Simulation summary

GGA-PBEsol gives Cs2Li3I5 (space group C2/m) a shortest distance from Li to its first shell of neighbours of 2.696 Å and a longest distance from Li to its first shell of neighbours of 3.092 Å.